DFT-r2SCAN predicts that SiO2 (P42/mnm) (rutile-type structure, in tension along [110], other stresses relaxed) (remark: past the first instability in r2SCAN) has a lateral strain normal to both the tensile axis and [001] at 20% elongation of 3.7 %.
DFT-r2SCAN gives an ordered alloy formed by replacing 1 out of every 16 W atoms with Te in W (Im-3m) (neutral W15Te supercell, space group Pm-3m, uniaxial tension along [100], transverse stresses relaxed) a lateral strain normal to both the tensile axis and [010] at 15% elongation of -4.8 %, a lateral strain normal to both the tensile axis and [010] at 16.2% elongation of -5.2 % and a lateral strain normal to both the tensile axis and [010] at 17.5% elongation of -5.7 %.
DFT-r2SCAN gives Sn (I41/amd) (white-tin-type structure, in tension along [001], other stresses relaxed) (remark: past the first instability in r2SCAN) a lateral strain in the [100] direction at 5% elongation of -1.2 %, a lateral strain in the [100] direction at 7.5% elongation of -1.9 %, a lateral strain in the [100] direction at 10% elongation of -2.4 %, a lateral strain in the [100] direction at 12.5% elongation of -2.9 %, a lateral strain in the [100] direction at 15% elongation of -3.5 % and a lateral strain in the [100] direction at 17.5% elongation of -4.0 %.
DFT-r2SCAN predicts that MoSi2 (P6_222) (C40, tension ∥ [10-10], all other σij = 0) (remark: treated as a metal, though r2SCAN gives it a small gap) has a lateral strain normal to both the tensile axis and [-12-10] at 1% elongation of -0.3 %, a lateral strain normal to both the tensile axis and [-12-10] at 2.5% elongation of -0.6 %, a lateral strain normal to both the tensile axis and [-12-10] at 5% elongation of -1.2 %, a lateral strain normal to both the tensile axis and [-12-10] at 7.5% elongation of -1.8 %, a lateral strain normal to both the tensile axis and [-12-10] at 10% elongation of -2.4 % and a lateral strain normal to both the tensile axis and [-12-10] at 12.5% elongation of -2.9 %.
DFT-r2SCAN gives Si3N4 (P31c) (α-Si3N4 prototype, [10-10] tension, other five stress components relaxed) a lateral strain in the [1-210] direction at 1% elongation of -0.3 %, a lateral strain in the [1-210] direction at 2.5% elongation of -0.7 %, a lateral strain in the [1-210] direction at 5% elongation of -1.3 %, a lateral strain in the [1-210] direction at 7.5% elongation of -1.8 %, a lateral strain in the [1-210] direction at 10% elongation of -2.3 % and a lateral strain in the [1-210] direction at 12.5% elongation of -2.7 %.
DFT-r2SCAN gives Ni2Al3 (P-3m1) (D5₁₃ structure, uniaxial tension along [0001], all other stress components relaxed) a lateral strain in the [2-1-10] direction at 1% elongation of -0.2 %, a lateral strain in the [2-1-10] direction at 2.5% elongation of -0.5 %, a lateral strain in the [2-1-10] direction at 5% elongation of -1.0 %, a lateral strain in the [2-1-10] direction at 7.5% elongation of -1.4 %, a lateral strain in the [2-1-10] direction at 10% elongation of -1.9 % and a lateral strain in the [2-1-10] direction at 12.5% elongation of -2.4 %.
DFT-r2SCAN gives SiC (F-43m) (in tension along [211], other stresses relaxed) a lateral strain normal to both the tensile axis and [01-1] at 15% elongation of -1.2 %, a lateral strain normal to both the tensile axis and [01-1] at 17.5% elongation of -1.3 %, a lateral strain normal to both the tensile axis and [01-1] at 18.8% elongation of -1.3 % and a lateral strain normal to both the tensile axis and [01-1] at 20% elongation of -1.3 %.
DFT-r2SCAN gives an ordered alloy formed by replacing 1 out of every 8 In atoms with Cd in InP (F-43m) (charge-neutral In7CdP8 cell with F-43m symmetry, under [111] uniaxial tensile stress, remaining stresses zero) a lateral strain in the [1-10] direction at 15% elongation of -2.7 %, a lateral strain in the [1-10] direction at 17.5% elongation of -2.7 %, a lateral strain in the [1-10] direction at 18.8% elongation of -2.7 % and a lateral strain in the [1-10] direction at 20% elongation of -2.4 %.
DFT-r2SCAN gives an ordered alloy with Au on 1 of 16 Mo sites in Mo (Im-3m) (neutral Mo15Au cell of symmetry Pm-3m, in tension along [100], other stresses relaxed) a lateral strain in the [010] direction at 1% elongation of -0.3 %, a lateral strain in the [010] direction at 2.5% elongation of -0.8 %, a lateral strain in the [010] direction at 5% elongation of -1.5 %, a lateral strain in the [010] direction at 7.5% elongation of -2.2 %, a lateral strain in the [010] direction at 10% elongation of -3.0 % and a lateral strain in the [010] direction at 11.2% elongation of -3.4 %.
DFT-PBEsol gives Co (P63/mmc) (under a constant hydrostatic tension of 2 GPa, in tension along [0001], other stresses relaxed, stress and strain counted from the hydrostatic state) (remark: past the first instability in PBEsol) a lateral strain normal to both the tensile axis and [2-1-10] at 27.5% elongation of -3.2 %, a lateral strain normal to both the tensile axis and [2-1-10] at 30% elongation of -3.4 % and a lateral strain normal to both the tensile axis and [2-1-10] at 32.5% elongation of -3.5 %.
DFT-r2SCAN predicts that BAs (F-43m) (pulled along [111] under a steady isostatic pressure of 8 GPa, otherwise free to deform, stress and strain zeroed after pressurization) has a lateral strain in the [1-10] direction at 1% elongation of -0.1 %, a lateral strain in the [1-10] direction at 2.5% elongation of -0.3 %, a lateral strain in the [1-10] direction at 5% elongation of -0.5 %, a lateral strain in the [1-10] direction at 7.5% elongation of -0.7 %, a lateral strain in the [1-10] direction at 10% elongation of -0.8 % and a lateral strain in the [1-10] direction at 12.5% elongation of -0.9 %.
DFT-r2SCAN gives NbP (I41md) (NbAs-type structure, in tension along [001], other stresses relaxed) a lateral strain normal to both the tensile axis and [100] at 1% elongation of -0.2 %, a lateral strain normal to both the tensile axis and [100] at 2.5% elongation of -0.6 %, a lateral strain normal to both the tensile axis and [100] at 5% elongation of -1.2 %, a lateral strain normal to both the tensile axis and [100] at 7.5% elongation of -1.8 %, a lateral strain normal to both the tensile axis and [100] at 10% elongation of -2.4 % and a lateral strain normal to both the tensile axis and [100] at 12.5% elongation of -2.9 %.